Hf₃TiP₄ (#156), (112̄0) slab, 9.0 Å film by SevenNet-0 (machine-learned potential) -> surface formation energy 1.48 J/m^2
SrCa₃Zn (#8), (010) slab, 4.1 Å film by HSE06 (remark: doubtful: it includes the strain energy of another functional's geometry) -> surface formation energy 0.48 J/m^2